Calculated properties

Calculations on a vanadium atom occupying a Sn lattice site in rutile tin dioxide in P4₂/mnm (charge 0, spin 1/2, about D2h symmetry, nucleus: O with 3 Sn at 2.05 to 2.06 Å, 3.63 Å from the atom with the most spin, mean of 4 alike) with r2SCAN on HSE06 geometries yield an oxygen-17 quadrupole coupling constant (QCC) of 6.49 MHz and an integrated spin magnetization in the atom's Voronoi volume of 0.000 electrons.
Calculations on an O atom (bonded to P, and to Al of the surface) of intact adsorbed BuPO3H2 on am-Al₂O₃ with a surface OH concentration of 7.2 per nm² (coverage 0.45 per nm²) with r2SCAN ΔSCF on r2SCAN+rVV10 geometries (remark: not checked against measurements; one small patch, and a learned potential made the glass; the surface is metastable, as it has a lower form) yield a core-level O 1s binding-energy shift (relative to O bonded to P in gaseous BuPO3H2) of 0.62 eV, an initial-state part of the O 1s shift (relative to O bonded to P in gaseous BuPO3H2) of 1.46 eV and a final-state (screening) part of the O 1s shift (relative to O bonded to P in gaseous BuPO3H2) of -0.84 eV.